{"compound": "BaCo2B2", "space_group": "I4/mmm", "method": "r²SCAN", "real part of the dielectric function at 633 nm": 3.4, "imaginary permittivity ε″ at 633 nm": 11}
{"compound": "ZrPd2Au6", "space_group": "C2/m", "method": "r²SCAN", "σ_abs/V for a small spherical nanoparticle in water at λ = 400–700 nm [μm²/μm³]": 13, "σ_abs/V for a small spherical nanoparticle in water at λ = 700–1350 nm [μm²/μm³]": 5.2}
{"compound": "La5Zn4Sn", "space_group": "P4/mmm", "method": "r²SCAN", "calculated VBM–CBM gap [eV]": 0.00}
{"compound": "Ca2Ni4AlSi3", "space_group": "P-4m2", "method": "r²SCAN", "C11 [GPa]": 187, "C12 [GPa]": 59.3, "C13 [GPa]": 97.5, "C33 [GPa]": 162, "C44 [GPa]": 64.6, "C66 [GPa]": 43.5}